{"formula": "ordered Ge0.2Si0.8C", "sg": "Cm", "case": "pressure: 8 GPa", "xc": "PBE", "average volume per atom [A^3/atom]": 10.5}
{"formula": "InGaN2", "sg": "P3m1", "case": "-1.2% uniaxial strain along [1-100]", "xc": "GFN1-xTB (tight binding)", "average volume per atom [A^3/atom]": 14.9}